DFT-r2SCAN predicts that the (0001) face of Nb3Se4 (#176) (8.6 Å film) has an electronic density of states near the Fermi level (within about 0.2 eV) of 0.750 states/eV per atom.
DFT-HSE06 predicts that the (100) face of YPt2In (#11) (10.5 Å film) (remark: doubtful) has an electronic density of states near the Fermi level (within about 0.2 eV) of 0.410 states/eV per atom.
DFT-HSE06 gives the (110) face of Pt3CuAl2 (#123) (4.0 Å film) (remark: doubtful) an electronic density of states near the Fermi level (within about 0.2 eV) of 0.272 states/eV per atom.
DFT-PBEsol gives the (001) face of Ru5Ir6Co (#71) (17.0 Å film) an electronic density of states near the Fermi level (within about 0.2 eV) of 1.152 states/eV per atom, a spin polarisation of the electronic states near the Fermi level of -1.65 % and a largest on-site spin moment of 0.617 μB.
DFT-PBEsol predicts that the (101) face of NiCu2Zn3 (#123) (10.4 Å film) has an electronic density of states near the Fermi level (within about 0.2 eV) of 0.350 states/eV per atom.
AM05 predicts that a (10-11) film of Co2PdNi2 (about 9 Å thick (on the ordered crystal's own axes)) has an electronic density of states near the Fermi level (within about 0.2 eV) of 1.365 states/eV per atom, a spin polarisation of the electronic states near the Fermi level of -71.20 % and a largest on-site spin moment of 1.916 μB.
DFT-r2SCAN gives the (110) surface of TiMoSi4 (C2/m) (10.1 Å film) an electronic density of states near the Fermi level (within about 0.2 eV) of 0.437 states/eV per atom.
DFT-PBEsol predicts that the (11-20) face of FeCo3Ni3 (#160) (4.9 Å film) has an electronic density of states near the Fermi level (within about 0.2 eV) of 1.279 states/eV per atom, a spin polarisation of the electronic states near the Fermi level of -73.45 % and a largest on-site spin moment of 2.940 μB.
DFT-PBEsol gives the (100) face of Ir4Pt5 (#139) (16.5 Å film) an electronic density of states near the Fermi level (within about 0.2 eV) of 1.550 states/eV per atom.
DFT-r2SCAN gives the (100) surface of HfTi2N (Cmmm) (6.8 Å film) an electronic density of states near the Fermi level (within about 0.2 eV) of 1.009 states/eV per atom.
r2SCAN+D3(BJ) gives RuIrCuAl (#99) an electronic density of states near the Fermi level (within about 0.2 eV) of 0.782 states/eV per atom and a Fermi-surface average of vF of 2.958 10⁵ m/s.
DFT-HSE06 gives the (010) face of Ca3Al2Si2 (#71) (11.1 Å film) an electronic density of states near the Fermi level (within about 0.2 eV) of 0.333 states/eV per atom.
DFT-HSE06 gives SrAuAs (#109) an electronic density of states near the Fermi level (within about 0.2 eV) of 0.104 states/eV per atom.
DFT-PBEsol gives a (001) film of Sc3Zr2Co2 (about 15 Å thick (on the ordered crystal's own axes), with Y for the outermost Sc) an electronic density of states near the Fermi level (within about 0.2 eV) of 1.284 states/eV per atom.
DFT-PBEsol predicts that the (110) face of Y4Ag3Zn (#123) (5.0 Å film) (remark: doubtful) has an electronic density of states near the Fermi level (within about 0.2 eV) of 1.160 states/eV per atom.
DFT-r2SCAN gives the (001) surface of PdNi (C2/m) (4.3 Å film) an electronic density of states near the Fermi level (within about 0.2 eV) of 1.194 states/eV per atom, a spin polarisation of the electronic states near the Fermi level of -73.65 % and a largest on-site spin moment of 0.913 μB.
DFT (LDA) predicts that the (0001) face of Fe2Al (#164) (5.1 Å film) (remark: doubtful) has an electronic density of states near the Fermi level (within about 0.2 eV) of 0.931 states/eV per atom and a largest on-site spin moment of 0.000 μB.
DFT-PBEsol predicts that the (11-20) face of Nb4NiInC2 (#187) (4.7 Å film) (remark: doubtful) has an electronic density of states near the Fermi level (within about 0.2 eV) of 0.764 states/eV per atom.
WC predicts that Mg6RhAg2 (#164) has an electronic density of states near the Fermi level (within about 0.2 eV) of 0.381 states/eV per atom.
rev-vdW-DF2 predicts that a (110) film of YZr2Ga (about 8 Å thick (on the ordered crystal's own axes), with Ta for the outermost Zr) has an electronic density of states near the Fermi level (within about 0.2 eV) of 1.335 states/eV per atom.
vdW-DF gives the (11-20) surface of Sr2LaTe3 (P-3m1) (9.2 Å film) an electronic density of states near the Fermi level (within about 0.2 eV) of 0.394 states/eV per atom.
DFT-r2SCAN predicts that the (10-11) face of Ta6Mo (#148) (8.2 Å film) has an electronic density of states near the Fermi level (within about 0.2 eV) of 1.073 states/eV per atom.
DFT-PBEsol predicts that a (110) film of RhPdZnGa (about 8 Å thick) (remark: doubtful) has an electronic density of states near the Fermi level (within about 0.2 eV) of 0.381 states/eV per atom.
DFT-r2SCAN predicts that the (001) face of YZr5In6 (#71) (13.4 Å film) has an electronic density of states near the Fermi level (within about 0.2 eV) of 0.808 states/eV per atom.